We ran RPBE on the (111) surface of NiRuGa2 in P4/mmm (remark: on (111), S next to Ga and Ru, H to Ni and Ru) and found that its RPBE dissociative adsorption energy of H₂S (adjacent fragments) is -0.59 eV.